Computed values

[DFT-r2SCAN] tetragonal RuAl3 (P4_2/mnm): energy at which optical absorption first reaches 10 per micrometre = 1.205 eV, reflectance at 589 nm = 43.81 %, index of refraction n for 193 nm light = 1.527, extinction coefficient at 193 nm = 2.617
[r²SCAN+D3(BJ)-ATM] tetragonal CuBO2 (I-42d), (1 1 0) face, 9.1 Å film: EA = 3.42 eV
[DFT-r2SCAN] trigonal TiMoSe3Te (P3m1), neutral Te_Ti defect, 24-atom cell, from the pure elements (remark: doubtful: it includes the strain energy of another functional's geometry): defect formation energy = 4.91 eV
[DFT-PBEsol] triclinic V2Ti2O7 (P-1): Debye temperature derived from elastic moduli = 522.8 K
[DFT-PBEsol] YHfP2, (11-20) film, about 8 Å thick (on the ordered crystal's own axes), with Lu for the outermost Y: mean nearest-neighbor separation = 2.568 angstrom, thickness t measured between outermost atomic centres = 5.920 angstrom, nearest-neighbour separation between a substitutional atom and the host film = 2.626 angstrom
[PET-MAD-S 1.6 (machine-learned potential)] orthorhombic Sc2Pd2Ge3 (Cmcm): lowest zone-center optical phonon frequency (negative if imaginary) = 37.16 cm^-1
[EAM (force field)] trigonal Co2NiCu3 (P3m1): elastic tensor component C44 = 46.07 GPa, Poisson's ratio (Voigt–Reuss–Hill average) = 0.313, longitudinal acoustic velocity (polycrystalline average) = 5.008 km s⁻¹, v_t (polycrystal) = 2.614 km s⁻¹, Debye temperature derived from elastic moduli = 385.7 K
[r²SCAN+SOC] tetragonal CaPt2Au4 (I4/mmm): V/N = 18.4 A^3/atom
[DFT-r2SCAN] tetragonal iron trigallide (P4_2/mnm), Zr_Fe defect, 1 in 8: lattice constant a = 6.269 angstrom, lattice parameter c = 6.704 angstrom, average distance from the dopant site to its 9 nearest neighbors = 2.617 angstrom, change in cell volume per atom = 6.011 %
[vdW-DF-cx] Ti3Ir2NiGa3 (P-62m), (10-10) surface, 18.4 Å film: electronic DOS in a window of about ±0.2 eV centered on the Fermi energy = 0.597 states/eV per atom
[DFT-r2SCAN] hexagonal MgRuAs (P-62m), (10-10) face, 5.8 Å film: electronic DOS in a window of about ±0.2 eV centered on the Fermi energy = 0.673 states/eV per atom
[vdW-DF-cx] monoclinic Sc3GaAl4N8 (Cm), Ti_Sc defect (site 1 of 3), 1 in 6: total magnetization of the cell = 0.996 Bohr magnetons, max. atomic spin moment m_s = 0.640 Bohr magnetons
[HSE06+D3(BJ)] monoclinic TiSn2S2Se4 (Cm), Bi_Se defect (site 1 of 4), 1 in 12: calculated HOMO-LUMO gap = 0.000 eV
[DFT-PBEsol] calcium metagermanate wollastonite (P-1), Au_Ge defect (site 2 of 3), 1 in 6: total magnetization of the cell = 1 Bohr magnetons, max. atomic spin moment m_s = 0.370 Bohr magnetons
[DFT-HSE06] monoclinic Pd5Ag2 (C2/c): calculated energy band gap = 0.00 eV
[TM] C40 TiSi2 (P6222), (0001) surface, 6.5 Å film: work function Φ = 3.77 eV [experimental value: TiSi2 (Fddd): work function = 3.95 eV]